- wurtzite gallium nitride, silicon-vacancy pair (Si_Ga–V_Ga), charge -1, spin 1/2, about C1 symmetry, nucleus: N with 4 Ga at 1.95 to 1.96 Å, 2.97 Å from the atom with the most spin: PBEsol on HSE06 geometries a_iso(¹⁴N) 3.80 MHz, axial part b of the ¹⁴N hyperfine interaction (A∥ = a_iso + 2b) 2.03 MHz, ¹⁴N NQCC 0.07 MHz, net unpaired spin inside the atomic Voronoi polyhedron 0.038 electrons
- β-silicon nitride, germanium-oxygen pair (Ge_Si–O_N), charge 0, spin 1/2, on the N site with 3 Si at a mean 1.73 Å, about Cs symmetry, nucleus: N with 3 Si at 1.74 Å, 3.76 Å from the atom with the most spin: r2SCAN on HSE06 geometries (remark: this charge is never the stable one; in a test radical the isotropic part was over 25% off the all-electron value) a_iso(¹⁴N) 1.67 MHz, axial part b of the ¹⁴N hyperfine interaction (A∥ = a_iso + 2b) 0.81 MHz